Simulation summary

crystal & functional & correction by AFQMC to the cohesive energy [eV per atom] \\
\hline
vacancy-ordered double perovskite cesium tellurium bromide & AFQMC on cohesion (against r2SCAN) & 0.07 \\
alpha-copper gallium oxide & AFQMC on cohesion (against r2SCAN) & 0.00 \\